Calculations on monoclinic YAgSeS (P2₁, #4) with r²SCAN yield an E_hull of 20 meV per atom, an E_coh per atom of 4.61 eV atom⁻¹ and a crystal density of 5.50 g/cm³.